{"compound": "wurtzite AlN", "space_group": "No. 186", "system": "pair made of Hf replacing Al and S replacing N (Hf_Al–S_N), charge +1, spin 1/2, about Cs symmetry, nucleus: Al with 3 N at 1.85 to 1.86 Å and 1 S at 2.21 Å, 3.75 Å from the atom with the most spin, mean of 2 alike", "method": "hybrid DFT (HSE06)", "quadrupole coupling eQVzz/h of ²⁷Al [MHz]": 12.4, "field-gradient asymmetry η": 0.17, "net spin on the atom (in its Voronoi cell) [electrons]": 0.008, "net s spin on the atom (in its PAW sphere) [electrons]": 0.001, "net p spin on the atom (in its PAW sphere) [electrons]": 0.002}